DFT results

According to PBEsol on HSE06 geometries, N on O's site in MgO [Fm-3m] (charge +1, spin 1, about D3d symmetry, nucleus: Mg with 5 O at 2.01 to 2.10 Å and 1 N at 2.22 Å, 2.22 Å from the atom with the most spin, mean of 6 alike) (remark: the isotropic part lacks core polarization) has a ²⁵Mg Fermi contact term a_iso of 1.48 MHz and a b(²⁵Mg) = (A∥ − a)/2 of -0.47 MHz.